Simulation summary

formula	symmetry	case	functional	remark	mean density of states in a window of roughly ±0.4 eV centred on E_F [states/eV per atom]
NbMo4SSe9	-	sheet	vdW-DF-C09	-	0.411
Nb2WRuO8	Cmmm	-	LDA	-	0.323
InBiO2	R-3m	-	LDA	doubtful	0.201
Sc4SeS3	P63/mmc	neutral S vacancy (site 2 of 2), 48-atom cell	HSE	-	0.378
Hf5N4	R-3m	C dopant on a N site (CN) (site 2 of 2), substituted fraction x = 1/16	vdW-DF3-opt2	-	0.417
beta-diniobium carbide	P-31m	-	r²SCAN	-	0.440
Nb3Se2	-	neutral Nb vacancy defect (VNb) (10-fold site) in a sheet, 45-atom supercell	r²SCAN	-	0.402
AgGa7	Fm-3m	Si dopant on a Ga site (SiGa) (next to 12 Ga), substituted fraction x = 1/28	SG4	doubtful	0.390
ZrTi7N8	Cmmm	O dopant on a N site (ON) (site 1 of 3), substituted fraction x = 1/16	GGA-PBEsol	-	0.408
CaZn3Ga	I4mm	Pb dopant on a Ga site (PbGa), substituted fraction x = 1/5	GGA-PBEsol	-	0.389
ZrMo2B4	C2/m	-	HISS	-	0.251
L12 TaIr3	Pm-3m	In dopant on an Ir site (InIr), substituted fraction x = 1/24	HSE12s	-	0.252